According to r2SCAN meta-GGA, orthorhombic La$_3$Ni$_2$O$_7$ [#63] has an elongation of the equilibrium shape of 1.04, a flatness of the equilibrium shape of 1.19, a share of the equilibrium shape on its main form of face of 32 %, a mean surface energy of the equilibrium shape of 1.19 J/m², a formation energy of a 5 nm particle of -2.658 eV per atom and a sphericity of the equilibrium shape of 0.95.

At the r2SCAN+rVV10 level, hexagonal CsSc$_3$Te$_4$ [#194] (remark: with most of the surface rearranged) shows an elongation of the equilibrium shape of 1, a flatness of the equilibrium shape of 1.19, a mean surface energy of the equilibrium shape of 0.56 J/m², a formation energy of a 5 nm particle of -1.254 eV per atom and a sphericity of the equilibrium shape of 0.93.

At the r2SCAN meta-GGA level, Sc3Os2Tl [P4/mmm] (remark: with most of the surface rearranged) shows an elongation of the equilibrium shape of 1, a flatness of the equilibrium shape of 1.533, a share of the equilibrium shape on its main form of face of 40 %, a mean surface energy of the equilibrium shape of 1.48 J/m², a formation energy of a 5 nm particle of -0.235 eV per atom and a sphericity of the equilibrium shape of 0.90.

At the r2SCAN+rVV10 level, Cs2BeTe2 [Ibam] shows an elongation of the equilibrium shape of 1.19, a flatness of the equilibrium shape of 1.15, a share of the equilibrium shape on its main form of face of 30 %, a mean surface energy of the equilibrium shape of 0.229 J/m², a formation energy of a 5 nm particle of -0.928 eV per atom and a sphericity of the equilibrium shape of 0.91.

At the r2SCAN meta-GGA level, A15 Mo$_3$Ge [#223] shows an elongation of the equilibrium shape of 1, a flatness of the equilibrium shape of 1, a share of the equilibrium shape on its main form of face of 43 %, a mean surface energy of the equilibrium shape of 2.514 J/m², a formation energy of a 5 nm particle of 0.135 eV per atom and a sphericity of the equilibrium shape of 0.97.

According to r2SCAN meta-GGA, hexagonal Sm$_2$RuOs$_3$ [#194] has an elongation of the equilibrium shape of 1, a flatness of the equilibrium shape of 1.096, a share of the equilibrium shape on its main form of face of 32 %, a mean surface energy of the equilibrium shape of 2.01 J/m² and a sphericity of the equilibrium shape of 0.97.

At the r2SCAN meta-GGA level, Bi4Ta2O11 [P-1] shows an elongation of the equilibrium shape of 1.04, a flatness of the equilibrium shape of 1.2, a share of the equilibrium shape on its main form of face of 26 %, a mean surface energy of the equilibrium shape of 0.574 J/m², a formation energy of a 5 nm particle of -2.029 eV per atom and a sphericity of the equilibrium shape of 0.90.

At the r2SCAN+U+rVV10 level, FeMoO4Cl [P4/nmm, tetragonal] shows an elongation of the equilibrium shape of 1, a flatness of the equilibrium shape of 1.47, a share of the equilibrium shape on its main form of face of 31 %, a mean surface energy of the equilibrium shape of 0.43 J/m², a formation energy of a 5 nm particle of -1.617 eV per atom and a sphericity of the equilibrium shape of 0.90.

At the r2SCAN meta-GGA level, tetragonal spinel MgMn$_2$O$_4$ shows an elongation of the equilibrium shape of 1, a flatness of the equilibrium shape of 1.44, a mean surface energy of the equilibrium shape of 1.26 J/m², a formation energy of a 5 nm particle of -2.242 eV per atom and a share of the equilibrium shape on {001} of 32.1 %.

According to r2SCAN+rVV10, tetragonal Sc$_4$Sb$_2$O [#139] has an elongation of the equilibrium shape of 1, a flatness of the equilibrium shape of 1.14, a share of the equilibrium shape on its main form of face of 34 %, a mean surface energy of the equilibrium shape of 1.09 J/m², a formation energy of a 5 nm particle of -1.428 eV per atom and a sphericity of the equilibrium shape of 0.92.

According to r2SCAN+rVV10, Zr5O2 [C2/c] has an elongation of the equilibrium shape of 1.05, a flatness of the equilibrium shape of 1.024, a share of the equilibrium shape on its main form of face of 22 %, a mean surface energy of the equilibrium shape of 2.06 J/m², a formation energy of a 5 nm particle of -1.479 eV per atom and a sphericity of the equilibrium shape of 0.95.

According to r2SCAN+rVV10, tetragonal Ca$_8$P$_5$Se [#82] (remark: with most of the surface rearranged) has an elongation of the equilibrium shape of 1.08, a flatness of the equilibrium shape of 1, a share of the equilibrium shape on its main form of face of 28 %, a mean surface energy of the equilibrium shape of 0.86 J/m², a formation energy of a 5 nm particle of -1.303 eV per atom and a sphericity of the equilibrium shape of 0.96.